Formula	System	Functional	Remark	EB(Ga 2p, with defect) − EB(Ga 2p, same atom without defect) [eV]
pseudomorphic Al0.25Ga0.75As on GaAs(001)	Ga atom (bonded to 4 As at 2.44 to 2.49 Å; 2.5 Å from the defect's centre; 6.3 Å into the Al0.25Ga0.75As from the interface) at interstitial H (charge -1; 4.8 Å into the Al0.25Ga0.75As from the interface) in a stack	HSE06 ΔSCF	atoms' shifts narrowly missed their lab check; one small model of the interface; the alloy is an ordered stand-in	-0.37
pseudomorphic Al0.25Ga0.75N on GaN(0001)	Ga atom (bonded to 4 N at 1.91 to 1.95 Å; 3.8 Å from the defect's centre; 1.0 Å into the GaN from the interface at the Ga face (0001) of GaN) at interstitial H (charge -1; 2.3 Å into the Al0.25Ga0.75N from the interface at the Ga face (0001) of GaN) in a stack	HSE06 ΔSCF	atoms' shifts narrowly missed their lab check; one small model of the interface; the alloy is an ordered stand-in	-0.44